bixbyite indium oxide, substitutional Sc on the In site, on the In site with 6 O neighbours at a mean 2.19 Å, net spin 1 μB at charge +1 and 0 μB at charge 0 by HSE06 (remark: the host also self-traps holes; from an extrapolated curve; such barriers missed their lab check, and real ones can be far lower) => ΔE$_{b}$ for hole capture, q = 0 (classical, from potential energy curves along the configuration coordinate) 0.13 eV, E$_{b}$ (Marcus), hole capture, q = 0 0.16 eV
(2×2)-O/Ru(0001) (0.25 ML, hcp hollow), C atom (bonded to 3 H and S) of intact adsorbed MeSH, coverage 0.99 per nm² by r2SCAN on r2SCAN+rVV10 geometries => ground-state Bader charge of C -0.15 e, final-state Bader charge of C, including the core-hole charge -1.13 e, Bader electron gain ΔN of the adsorbate in response to core ionization (overestimates the transferred charge) 0.55
bare TiN(100), C atom (bonded to 3 H and Al, and to Ti of the surface) of intact adsorbed AlMe2Cl, coverage 0.86 per nm² by RPBE ΔSCF on r2SCAN+rVV10 geometries (remark: not checked against measurements) => C 1s binding energy shift relative to C bonded to 3 H and Al in gas-phase AlMe2Cl, with the work function of the adsorbate-free surface added -2.82 eV
cobalt disilicide (Fm$\bar{3}$m), Si monovacancy by RPBE + dilute-defect thermodynamics (remark: the same calculation in r2SCAN missed its lab check on diffusion in compounds) => E$_{f}$^eff (300 °C, stoichiometric) 2.04 eV, effective formation energy at 300 °C with 0.2 at.% excess Co 1.73 eV, effective formation energy at 300 °C with 0.2 at.% excess Si 2.22 eV
B-substituted wurtzite AlN (8.33% cation-site substitution), (0001) film at -3% biaxial strain, one quasi-random Al44B4N48 cell by r2SCAN+rVV10 => crystal density 3.458 g/cm3, effective frequency of polar phonons polarised perpendicular to c 731 1/cm, effective frequency of polar phonons polarised along c 648 1/cm
AlN(10$\bar{1}$0) surface terminated by one NH$_{2}$ per top-layer Al and one H per top-layer N, reaction N-AlMe(OiPr)* + H → N-Al(OiPr)(CH2)* + H2 (hydrogen abstraction by a radical; following N-H* + AlMe2(OiPr) → N-AlMe(OiPr)* + CH4; the grafted Al is bonded to one N and one NH2 of the surface), 0.93 nm² cell by r2SCAN+rVV10 => change in activation energy on including ZPE, with the adsorbed state as the initial state -0.14 eV, zero-point vibrational contribution to the energy of the activated complex, relative to the separated reactants -0.05 eV, ZPE(adsorbed state before reaction) − ZPE(separated reactants) 0.09 eV, change in zero-point energy from the separated reactants to the separated products -0.08 eV
aqueous-phase oxidation of GeH$_{2}$(SiH$_{3}$)-SiH$_{3}$ (a model cluster for SiGe) with H$_{2}$O$_{2}$ at the Ge-Si bond, 3 further explicit waters, etchant at 1 mol/L, multistep oxidation by ωB97M-V/C-PCM//B3LYP-D4 (remark: this method missed its lab check; the change with temperature is unreliable; ωB97M-V's barriers for Ge and SiGe are far above those from measured etch rates) => per-bond log10 TST rate (rate in s⁻¹) for 1 M etchant at T = 80 °C -9.3
InGaZnO$_{4}$ (amorphous, low density, 5.53 g/cm³), O atom (bonded to 2 Ga and 1 Zn; 2.95 Å from the defect) at an O vacancy holding two H (charge 0; as two H on metals; the missing O was bonded to 1 Ga and 2 Zn; nearest metals Zn at 1.7 Å, Ga at 2.2 Å, Zn at 2.6 Å, Zn at 3.3 Å and Ga at 3.7 Å) by LAK on r2SCAN geometries (remark: such values missed their lab check; a learned potential made the glass; includes a lasting rearrangement of the glass) => ¹⁷O quadrupolar coupling constant C_Q 5.21 MHz
isolated slab with 6 metal-atom layers built from bulk ferroelectric Pca21 Hf$_{0.5}$Zr$_{0.5}$O$_{2}$ in the (010) orientation, polar axis c, Hf and Zr in alternate planes, 1×2 cell, bare by r2SCAN+rVV10 (remark: not checked against measurements; it may have no barrier to the lower form; only metastable) => surface stress along the 5.06 Å cell edge (tensile positive) -2.25 N/m, transverse surface stress (90° to the 5.06 Å cell axis, tensile > 0) 1.12 N/m, absolute in-plane shear surface stress parallel to the 5.06 Å cell edge 0.08 N/m
H$_{2}$S adsorbed on clean tetragonal W$_{2}$N(001) (β-Mo$_{2}$N type), coverage 0.68 per nm², intact by rev-vdW-DF2 (remark: the same calculation in r2SCAN+rVV10 missed its lab check; the clean slab may have lower forms; the surface is metastable, as it has a lower form; at best metastable, as a reacted form is lower in r2SCAN+rVV10; a bond of the surface opens) => energy of adsorption, negative when adsorption is favorable -1.08 eV
amorphous In-Ga-Zn-O (In:Ga:Zn = 3:1:2), O atom (bonded to 3 In and 1 Zn; 3.90 Å from the defect) at an O vacancy holding two H (charge 0; as two H on metals; the missing O was bonded to 2 In and 1 Ga; nearest metals Ga at 1.8 Å, In at 2.1 Å, In at 2.4 Å, Ga at 3.4 Å and Zn at 3.5 Å) by LAK on r2SCAN geometries (remark: such values missed their lab check; a learned potential made the glass; the sign means little, as η is near 1) => ¹⁷O quadrupolar coupling constant C_Q 2.72 MHz
cubic aluminum antimonide, substitutional N on the Sb site by DD-RSH-CAM => zero-phonon line for hole capture in charge state -1 1.26 eV
SiBr3N(CH3)2 adsorbed on Si-terminated tetragonal MoSi2(112) by r2SCAN+rVV10//rev-vdW-DF2 (remark: the same calculation in rev-vdW-DF2 missed its lab check) => E$_{ad}$ (negative = bound) -1.09 eV, formation energy, gas references CH$_{4}$, NH$_{3}$, SiH$_{4}$, HBr and H$_{2}$ -1.95 eV
glassy SiO$_{2}$, reaction Si-O + NH3 → Si-NH2 + H-O of one molecule with one Si-O bond, at one 1.63 Å bond picked as typical, with the attacked Si bonded to 4 O, and the leaving O to 2 Si at an angle of 126° to the bond by r2SCAN on r2SCAN+rVV10 geometries (remark: barely checked against measurements; a learned potential made the glass; probably about 0.2 eV too low, to judge by coupled cluster on molecules) => transition-state energy relative to the gas-phase molecule and pristine glass 1.95 eV
Cu2Mo3Se4 (P-1), r2SCAN structure, axes a < b < c by HSE06 + Boltzmann transport with a constant mean free path (remark: the same calculation in r2SCAN missed its lab check; the mean Hall coefficient's sign depends on the scattering that is assumed; so anisotropic that a polycrystal's value can lie far from the mean) => orientationally averaged weak-field ordinary Hall coefficient at 295 K 23.9 ×10⁻¹⁰ m³/C
reaction Ir(SiH$_{3}$)(CO)$_{3}$(g) → Ir(SiH$_{3}$)(CO)$_{2}$(g) + CO(g) by CCSD(T)//ωB97X-D3(BJ) (remark: not checked against measurements) => 0 K bond dissociation energy 1.60 eV
the gas-phase ion-pair formation e⁻ + Zn(nBu) → Zn⁺ + nBu⁻ + e⁻ by B2GP-PLYP-D3(BJ)//ωB97X-D3(BJ) (remark: not checked against measurements) => thermochemical threshold E$_{th}$(0 K) 9.85 eV
amorphous In-Ga-Zn-O (In:Ga:Zn = 4:1:1), In atom (neighbours O at 2.13, 2.13, 2.14 and 2.14 Å; H at 1.83 Å; nearest metal Zn at 3.16 Å; 1.83 Å from the defect) at interstitial H (charge -1; as H on metal; nearest metals In at 1.8 Å, Zn at 2.1 Å, In at 2.6 Å, Zn at 2.8 Å and In at 3.0 Å) by r²SCAN (remark: not checked against measurements; a learned potential made the glass; usually not the lowest form at this charge; without the cell's charged background, about 0.2 eV higher per unit of positive charge; with the core hole its sign may differ) => initial-state In 1s binding energy relative to the average for indium in the defect-free film 0.15 eV, In 1s binding energy shift in the initial-state approximation, relative to the same atom without the defect -0.24 eV
electrochemical reduction of [Pd(OH)$_{5}$(H$_{2}$O)]⁻(aq) to [Pd(OH)$_{3}$(H$_{2}$O)]⁻(aq) + 2 H$_{2}$O by 2 e⁻ and 2 H⁺ by ωB97M-V/C-PCM//B3LYP-D4 with no outer waters (remark: the same calculation in ωB97M-V/SMD missed its lab check) => E°_red (vs. SHE) 1.49 V
Ti in place of Al at the 180° domain wall on (11-20) in wurtzite AlN, the armchair inversion boundary, charge +1, one defect per 107 Å² of wall by PBEsol on r2SCAN+rVV10 geometries (remark: not checked against measurements; uncorrected for its images' field, which can attract the wall) => E$_{b}$ to the domain wall (positive if attractive) 0.094 eV, absolute energy difference between the two domains 0.000 eV
copper (110) surface, bare before adsorption, with 11.2 × 10¹⁴ F atoms/cm² adsorbed, reaction 1/2 F2(g) → F(surface), 0.72 nm² cell by rev-vdW-DF2//r2SCAN+rVV10 (remark: r2SCAN+rVV10 missed its lab check; a rebuilt layer, which a real surface needn't reach) => mean reaction energy between zero coverage and this coverage -2.80 eV, incremental reaction energy, averaged from 8.4 per nm² up to this coverage -2.47 eV
Be-doped GaN (P63mc, 2.08% of Ga sites substituted, 9.2×10²⁰ cm⁻³), periodic array of neutral dopants, at the undoped r2SCAN lattice, no spin-orbit coupling by LAK on r2SCAN geometries (remark: not checked against measurements) => number of free holes per dopant atom 1
BN (F-43m), O on N's site next to O on N's site, in its lowest form at each charge by HSE06 (remark: the pair may not be bound; not checked against measurements) => (+2/0) charge transition level above the VBM at -1.5% hydrostatic volume change 4.107 eV, (+2/0) charge transition level above the VBM at +1.5% hydrostatic volume change 4.010 eV, E$_{v}$-referenced +2/0 charge-state transition energy at -2% biaxial strain in the (001) plane, most favourable orientation 3.869 eV, E$_{v}$-referenced +2/0 charge-state transition energy at +2% biaxial strain in the (001) plane, most favourable orientation 3.691 eV, CTL (+2/0) from the valence band edge at -1% strain, [110] uniaxial loading, most favourable orientation 3.966 eV, CTL (+2/0) from the valence band edge at +1% strain, [110] uniaxial loading, most favourable orientation 3.878 eV
the gas-phase dissociative electron attachment e⁻ + ClCO → CCl + O⁻ by B2GP-PLYP-D3(BJ)//ωB97X-D3(BJ) (remark: not checked against measurements) => thermochemical threshold E$_{th}$(0 K) 5.85 eV